Calculated properties

crystal & symmetry & system & functional & remark & result \\
\hline
TiSeTe & P-6m2 & - & optB88-vdW & - & N(E) within ~0.2 eV of EF 0.533 states/eV per atom \\
Sr2TiRuO6 & P4/mmm & (100) in-plane biaxial strain of +2.4%, no out-of-plane cell relaxation & r2SCAN & - & N(E) within ~0.2 eV of EF 0.137 states/eV per atom; spin polarization near EF -86.28 %; largest on-site spin moment 1.432 μB; ΔE vs. the undeformed cell 18.01 meV/atom; half-trace of the in-plane stress tensor (compression negative) 9.718 GPa \\
Ti2Ru4IrAl3 & P4mm & - & LAK & doubtful: the k-mesh, or the interpolation on it, may be too coarse & N(E) within ~0.2 eV of EF 0.439 states/eV per atom \\
AlB3N3As & Pmm2 & - & r2SCAN+D3(BJ) & doubtful & N(E) within ~0.2 eV of EF 0.100 states/eV per atom \\
RuNi2Si & Fm-3m & in the unit cell of RuNi2Ge & LAK & - & N(E) within ~0.2 eV of EF 0.668 states/eV per atom; average band velocity magnitude at EF 4.563 10⁵ m/s; spin polarization near EF -37.95 %; largest on-site spin moment 1.773 μB \\
WC-type vanadium mononitride & - & - & PW91 & doubtful & N(E) within ~0.2 eV of EF 0.156 states/eV per atom \\
HfTlAlBi2 & P-4m2 & -1.6% isotropic strain within the (100) plane & PBEsol & - & N(E) within ~0.2 eV of EF 0.678 states/eV per atom; ΔE vs. the undeformed cell 3.187 meV/atom; half-trace of the in-plane stress tensor (compression negative) -1.066 GPa \\
CsCl-type nickel monoaluminide & - & -1.6% isotropic strain within the (111) plane & PBEsol & - & N(E) within ~0.2 eV of EF 0.400 states/eV per atom; average band velocity magnitude at EF 7.474 10⁵ m/s; ΔE vs. the undeformed cell 7.519 meV/atom; half-trace of the in-plane stress tensor (compression negative) -6.488 GPa \\
HfZr2CN2 & Immm & - & r2SCAN & - & N(E) within ~0.2 eV of EF 0.259 states/eV per atom \\
Co2NCl & P3m1 & - & PBE & doubtful & N(E) within ~0.2 eV of EF 0.932 states/eV per atom; average band velocity magnitude at EF 1.523 10⁵ m/s; spin polarization near EF -36.47 %; largest on-site spin moment 1.592 μB \\
Ge2SiC & Pmm2 & - & rSCAN & - & N(E) within ~0.2 eV of EF 0.139 states/eV per atom \\
MnPdCo2 & P4mm & - & PBE & - & N(E) within ~0.2 eV of EF 1.212 states/eV per atom; spin polarization near EF -30.18 %; largest on-site spin moment 3.425 μB \\
VBO3 & R-3c & on the lattice of AlBO3 & PW91 & - & N(E) within ~0.2 eV of EF 0.319 states/eV per atom; spin polarization near EF 100 %; largest on-site spin moment 1.839 μB \\
GeSbCl & P3m1 & - & PBE & - & N(E) within ~0.2 eV of EF 0.305 states/eV per atom; average band velocity magnitude at EF 4.219 10⁵ m/s \\
Ni3Ag3Al2 & Pmm2 & -1% isotropic strain within the (001) plane & PBE & - & N(E) within ~0.2 eV of EF 0.538 states/eV per atom; ΔE vs. the undeformed cell 1.557 meV/atom; half-trace of the in-plane stress tensor (compression negative) -1.764 GPa \\
WSi3C4 & P3m1 & - & LDA & - & N(E) within ~0.2 eV of EF 0.222 states/eV per atom \\
PtAl2 & I4/mmm & -1% biaxial strain in the (001) plane & r2SCAN & - & N(E) within ~0.2 eV of EF 0.218 states/eV per atom; average band velocity magnitude at EF 9.883 10⁵ m/s; ΔE vs. the undeformed cell 2.889 meV/atom; half-trace of the in-plane stress tensor (compression negative) -3.168 GPa \\
Cu2GeP2Cl2 & Fmm2 & - & TPSS & - & N(E) within ~0.2 eV of EF 0.366 states/eV per atom \\
AsTaTe4 & Cmmm & under 2 GPa & LDA & doubtful & N(E) within ~0.2 eV of EF 0.390 states/eV per atom \\
AlBNAs & Pmm2 & - & PBEsol & - & N(E) within ~0.2 eV of EF 0.204 states/eV per atom; average band velocity magnitude at EF 8.235 10⁵ m/s \\
TaNbRu6 & P4/mmm & - & LAK & - & N(E) within ~0.2 eV of EF 1.011 states/eV per atom \\
Cd7Si & P4/mmm & - & r2SCAN & - & N(E) within ~0.2 eV of EF 0.333 states/eV per atom \\
TaSF2 & P4/mmm & +2% biaxial strain in the (001) plane & r2SCAN & - & N(E) within ~0.2 eV of EF 0.504 states/eV per atom; average band velocity magnitude at EF 4.737 10⁵ m/s \\
CuSe & P42/mmc & - & LDA & - & N(E) within ~0.2 eV of EF 0.325 states/eV per atom; average band velocity magnitude at EF 7.855 10⁵ m/s \\